DFT results

G0W0 from r²SCAN run on rock-salt TiC, start: r²SCAN finished: Z(EF) from r2SCAN-based G0W0 = 0.72, reduction in band dispersion at EF by G₀W₀ corrections to r²SCAN = -6 %, occupied band width W_occ (G0W0 starting from r²SCAN) = 6.04 eV